## S substituting for Ni at the Σ3 (111)[1-10] symmetric tilt grain boundary in CsCl-type NiAl, 3.52 solute atoms/nm²
DFT (r2SCAN) results
remark: the solute changed the boundary's structure
minimum S-Ni distance: 2.19 Å
minimum S-Al distance: 2.33 Å
q_Bader(S solute): -1.59 e
increase in normal expansion over the pure, solute-free grain boundary: 0.31 Å

## amorphous InGaZnO4 of low density (5.24 g/cm³), H atom (neighbours Zn at 1.55 Å (which has 2 O); nearest O at 2.74 and 2.77 Å) at an O vacancy holding one H (charge 0; as H on metal; the missing O was bonded to 1 In, 1 Ga and 1 Zn; nearest metals Zn at 2.1 Å, Ga at 2.2 Å, In at 2.3 Å, Zn at 2.8 Å and In at 3.0 Å)
DFT (r2SCAN) results
remark: not checked against measurements; a learned potential made the glass; this form is never the stable one in HSE06
isotropic ¹H HFCC: 63.8 MHz
A_min(¹H) (hyperfine principal value of smallest magnitude): 61.8 MHz
intermediate-magnitude principal value of the ¹H hyperfine tensor: 62.4 MHz
largest-magnitude eigenvalue of the ¹H hyperfine matrix: 67.2 MHz

## an O vacancy in amorphous Ga2O3
HSE06 (relaxed in HSE06) results
remark: a learned potential made the glass; not checked against measurements; in r2SCAN it would probably ionise first at most sites; a larger cell would probably lower r2SCAN's barrier at most sites
standard deviation over sites of the lowest single-hop vacancy migration barrier, charge 0: 0.63 eV

## an isolated pair of neutral Ti and Cs atoms, lowest electronic state found, classical scattering by the repulsive part of the potential, by centre-of-mass energy
scalar-relativistic ωB97M-V results
remark: not checked against measurements
momentum-transport cross section for collisions at 100 eV: 4.92 Å²
momentum-transport cross section for collisions at 300 eV: 2.96 Å²
momentum-transport cross section for collisions at 1000 eV: 1.50 Å²
momentum-transport cross section for collisions at 3000 eV: 0.765 Å²

## amorphous mixed oxide of indium, gallium and zinc in the atomic proportions 3:2:1, O atom (bonded to 2 In and 2 Zn; 3.18 Å from the defect) at an O vacancy holding two H (charge +2; as one H on metal and a hydroxyl; the missing O was bonded to 2 In, 1 Ga and 1 Zn; nearest metals Ga at 1.9 Å, Zn at 2.4 Å, In at 2.7 Å, In at 3.0 Å and In at 3.7 Å)
DFT (r2SCAN) results
remark: such values missed their lab check; a learned potential made the glass
¹⁷O QCC (C_Q): 1.75 MHz
EFG asymmetry parameter η: 0.30

## amorphous In-Ga-Zn oxide (In:Ga:Zn = 2:1:2), Ga atom (bonded to 4 O at 1.83 to 1.92 Å), defect-free, quenched sample 4
HSE06 on r2SCAN geometries results
remark: such values missed their lab check; a learned potential made the glass
⁷¹Ga QCC (C_Q): 13.0 MHz

## wurtzite AlN with Ca on 8.33% of the cation sites and Hf on 8.33% of the cation sites, stress-free, one quasi-random Al40Ca4Hf4N48 cell, single domain
DFT (LDA) results
remark: not checked against measurements
piezoelectric coefficient e33: 1.91 C/m²
piezoelectric coefficient e31: -0.71 C/m²
piezoelectric coefficient e15: -0.38 C/m²
substrate-clamped piezoelectric coefficient (e31,f): -1.56 C/m²

## c-[C(C(CH)(CH3))CHCHC(CH3)CHCH]* + O* → c-[C(C(C)(CH3))CHCHC(CH3)CHCH]* + OH* on Ru(0001)
optB88-vdW//rev-vdW-DF2 results
remark: the same calculation in rev-vdW-DF2 missed its lab check
barrier height from the separately adsorbed reactants: 1.54 eV

## rutile GeO2 (space group P4_2/mnm), silicon on the germanium site (Si_Ge), 1 × 10²⁰ neutral defects per cubic centimeter
HSE06 (partly with r2SCAN force constants) + T-matrix and Boltzmann transport results
remark: the same calculation in r2SCAN missed its lab check
average inverse phonon lifetime due to defects at 1.5 THz: 0.091 ns⁻¹
average inverse phonon lifetime due to defects at 2 THz: 0.26 ns⁻¹
average inverse phonon lifetime due to defects at 3 THz: 1.2 ns⁻¹
average inverse phonon lifetime due to defects at 4 THz: 4.9 ns⁻¹
average inverse phonon lifetime due to defects at 6 THz: 37 ns⁻¹
average inverse phonon lifetime due to defects at 8 THz: 70 ns⁻¹

## TaF5 on Ir(111) with one fcc-hollow O per four surface Ir atoms in a (2×2) arrangement, 0.98 intact molecules per nm²
rev-vdW-DF2 results
remark: not checked against measurements; counts from the monomer, though the vapour can be largely dimers; a bond of the surface opens
E_ads (negative for stable adsorption): -1.09 eV

## gaseous Te(NHMe)2
PBE0-D3(BJ) results
Te-N bond distance, center to ligand: 2.001 Å
q(Te) of the central atom, IAO: 0.61 e
q_Bader(Te), central atom: 0.92 e

## gas-phase dissociative ionization e⁻ + Ti(NH2)2(NMe2)2 → Ti(NH2)2(NMe2)⁺ + NMe2 + 2 e⁻
ωB97M-V//ωB97X-D3(BJ) results
remark: not checked against measurements
Eth (thermochemical, 0 K): 9.26 eV

## gaseous ZnCl(hmds), name: (bis(trimethylsilyl)amido)chlorozinc
ωB97X-D3(BJ) results
Hirshfeld charge on Zn: 0.56 e
Hirshfeld charge on Cl: -0.31 e
Hirshfeld charge on the bis(trimethylsilyl)amido ligand: -0.25 e

## bixbyite In2O3 (space group Ia-3), sulfur on the oxygen site (S_O), charge +1, spin 1/2, about C1 symmetry, nucleus: In with 6 O at 2.11 to 2.33 Å, 4.58 Å from the atom with the most spin
DD-PBE0 on HSE06 geometries results
remark: this charge is never the stable one
NQCC of ¹¹⁵In: 129 MHz
integrated spin magnetization in the atom's Voronoi volume: 0.003 electrons

## I-adsorbed Cu(111) (θ = 1.5 I/nm², initially adsorbate-free surface), removal of one surface atom as CuI(g), 0.66 nm² surface cell
rev-vdW-DF2//r2SCAN+rVV10 results
remark: not checked against measurements; an upper bound
energy required for removal at the least strongly held site found, any ligands being taken from the surface: 4.16 eV

## molybdenum-doped tetragonal Hf0.5Zr0.5O2 (P42/nmc), 12.5% of cation sites occupied by Mo, with compensating vacancies on 6.25% of cation sites, unstressed, disorder represented by a single Zr14Hf12Mo4O64 quasirandom cell
DFT (LDA) results
remark: not checked against measurements; the tetragonal cell is distorted, and is tetragonal only on average
average ion-clamped dielectric constant ε∞: 5.66